compound & system & method & remark & Mo Bader charge (ground state) [e] & final-state partial charge on Mo from Bader analysis, including the charge of the core hole [e] \\
\hline
bare (110)-oriented molybdenum surface & surface Mo atom (bonded to H and 10 Mo, and to Si of the adsorbate; level with the adsorbate-free surface's top heavy atom; one of 2 alike) beside intact adsorbed SiH2Cl2, coverage 0.89 × 10¹⁴ cm⁻² & r2SCAN on r2SCAN+rVV10 geometries & at best metastable, as a reacted form is lower & 0.13 & -0.35 \\